Calculated properties

formula; system; functional; remark; closest O···Ti contact, O of the molecule to Ti of the surface [angstrom]; closest O···H contact, O of the molecule to H of the surface [angstrom]; maximum Mo-O bond strain in the molecule on adsorption [%]; net QTAIM (Bader) charge of the adsorbed species [e]
TiN(111), with a full layer of O in the places of the next N, and H on one O in three; bis(acetylacetonato)dioxomolybdenum adsorbed, 1.62 nm² cell; r2SCAN+rVV10; includes a rearrangement of the surface; 1.75; 1.67; 15; -0.57